DFT results

Calculations on the (010) surface plane of VCoNi2Si5 (#44) (film thickness 7.6 Å) with PBEsol yield a vacuum work function of 4.8 eV.

With r2SCAN, we obtain for a (10-10)-oriented slab of La3In2Ge (roughly 9 angstroms thick, using the ordered phase's crystallographic axes, outermost indium atoms replaced by aluminum) a vacuum work function of 2.9 eV.

Calculations on a (001) film of Y3AlSe2 (about 13 Å thick (on the ordered crystal's own axes), with Lu for the outermost Y) with LDA yield a vacuum work function of 3.4 eV.

With LDA, we obtain for the (110) surface plane of V2CrMn (#225) (film thickness 4.0 Å) a vacuum work function of 4.8 eV.

With HISS, we obtain for the (100) surface plane of MgLaSn (#139) (film thickness 9.1 Å) a vacuum work function of 3.5 eV.

Calculations on the (100) surface plane of MoPt2 (#71) (film thickness 6.9 Å) with PBEsol yield a vacuum work function of 5.0 eV.

Experiment gives Cr2B (phase not stated) a work function of 2.58 eV (298 K). Calculations on the (100) surface plane of CuAl2-type Cr2B (film thickness 10.2 Å) with PBEsol yield a vacuum work function of 3.9 eV.

Calculations on Sn substituting for Bi in a sheet of SiBiTe3 (25% Sn) with PBEsol+D3(BJ) yield a vacuum work function of 4.9 eV.

With HSE06, we obtain for a (111)-oriented slab of YbIn3 (thickness ≈ 8 Å, Sn substituted for the outermost In) (remark: doubtful) a vacuum work function of 4.0 eV.

With HSE06, we obtain for the (11-20) surface of Ir7Rh2 (P-31m) (9.4 Å film) a vacuum work function of 5.2 eV.

Calculations on a (100)-oriented slab of Pt4NiCu5 (with a thickness of about 13 Å, orientation given in the ordered crystal's own axes) with r2SCAN (remark: doubtful) yield a vacuum work function of 5.0 eV.

With r2SCAN, we obtain for the (11-20) surface plane of La2AgSi3 (#187) (film thickness 6.3 Å) a vacuum work function of 3.7 eV.

With r2SCAN, we obtain for the (100) surface of TiNi3Al4 (I4/mmm) (9.7 Å film) a vacuum work function of 4.5 eV.

Calculations on the (100) surface plane of Sc3Zn7Ga2 (#12) (film thickness 4.2 Å) with r2SCAN (remark: doubtful) yield a vacuum work function of 3.9 eV.

With r2SCAN, we obtain for the (100) surface plane of TaW6 (#139) (film thickness 6.3 Å) a vacuum work function of 4.1 eV.

Calculations on the (110) surface plane of Y5Au4Al (#123) (film thickness 10.1 Å) with HSE06 yield a vacuum work function of 3.4 eV.

Calculations on the (110) surface of Sc2HfPd3Ge3 (Amm2) (7.3 Å film) with r2SCAN yield a vacuum work function of 4.3 eV.

With r2SCAN, we obtain for the (001) surface plane of ScGe3 (#63) (film thickness 3.8 Å) a vacuum work function of 4.2 eV.

With r²SCAN+rVV10, we obtain for the (110) surface of MnNiN2 (I-42d) (9.0 Å film) a vacuum work function of 5.1 eV.

Calculations on the (0001) surface of Ca2RuZn6 (P-3m1) (11.6 Å film) with PBEsol yield a vacuum work function of 3.9 eV.

With PBEsol, we obtain for the (110) surface of LaNiAu2 (Cmcm) (11.5 Å film) a vacuum work function of 4.5 eV.

With r2SCAN, we obtain for the (0001) surface plane of La4Zn2In (#166) (film thickness 8.4 Å) a vacuum work function of 2.3 eV.

Calculations on the (10-11) surface plane of Pd2NiSn4 (#166) (film thickness 10.8 Å) with HSE06 yield a vacuum work function of 4.4 eV.

Calculations on the (101) surface plane of La3Cu2 (#139) (film thickness 3.6 Å) with r2SCAN yield a vacuum work function of 2.6 eV.

With HSEsol, we obtain for the (11-20) surface plane of MgZnGa (#187) (film thickness 13.0 Å) a vacuum work function of 4.3 eV.

Calculations on the (110) surface plane of AgCuIn2Bi2 (#22) (film thickness 9.7 Å) with HSEsol yield a vacuum work function of 4.2 eV.

Calculations on the (001) surface plane of CaNi4Ge6 (#121) (film thickness 4.4 Å) with HSE06 yield a vacuum work function of 4.4 eV.

Calculations on the (100) surface plane of BaAu2GaAl (#129) (film thickness 9.2 Å) with optB86b-vdW yield a vacuum work function of 3.7 eV.

With vdW-DF3-opt1, we obtain for the (010) surface plane of CoTi2S4 (#12) (film thickness 6.6 Å) a vacuum work function of 5.0 eV.

Calculations on the (110) surface plane of TiNiCuAl (#216) (film thickness 8.3 Å) with r2SCAN yield a vacuum work function of 4.4 eV.

With HSE06, we obtain for a (110) film of Ta4WRu (about 9 Å thick, with Co for the outermost Ru) a vacuum work function of 4.5 eV.

Calculations on the (110) surface plane of V2Pd3 (#139) (film thickness 5.7 Å) with r²SCAN+D3(BJ)-ATM yield a vacuum work function of 4.6 eV.